Task: estimate the transition-state theory on rev-vdW-DF2//r²SCAN+rVV10 (no better than guessing on published processes) result for the initial uptake of tris(dimethylamino)silane after the inhibitor aniline (100 Pa; a layer with a one-molecule gap in each cell wherever it stays) on bare W(110) versus amorphous Si3N4 with 4.3 NH2 and 4.3 NH per nm² (precursor at 10 Pa) (remark: this method missed its lab check on sticking probabilities; first steps on ideal surfaces, not a film's selectivity; one patch of a glass that a learned potential made; the reference surface relaxed to a lower form; the slab has a lower form; this approach missed its lab check on selectivity; uptake on W(110) is rough).
Answer: base-10 logarithm of the uptake rate on W(110) relative to Si3N4 at 150 °C 12.9, base-10 logarithm of the uptake rate on W(110) relative to Si3N4 at 250 °C 11.7 and base-10 logarithm of the uptake rate on W(110) relative to Si3N4 at 350 °C 10.9